1. LaAg2 intermetallic (I4/mmm, no. 139): PBEsol ΔHf -0.21 eV atom⁻¹
2. Au2PdCuIn2 intermetallic (P-4m2, no. 115): r2SCAN-L ΔHf -0.13 eV atom⁻¹
3. Nb3W2Mo (P2/m): RPA@r2SCAN ΔHf -0.03 eV atom⁻¹
4. titanium vanadium tin sulfide (TiV2SnS8) (P2/m, no. 10): rVV10 ΔHf -0.90 eV atom⁻¹
5. PbCdSn2TeSe3 (Pmmm, no. 47): r2SCAN ΔHf -0.47 eV atom⁻¹
6. ScCuIn intermetallic (F-43m, no. 216): MS-PBEl ΔHf -0.32 eV atom⁻¹
7. GaB4As2P2Sb (P1, no. 1): PET-OMAD-S (machine-learned potential) ΔHf -0.07 eV atom⁻¹
8. BaCaIn2N2 (Imma): r2SCAN ΔHf -0.53 eV atom⁻¹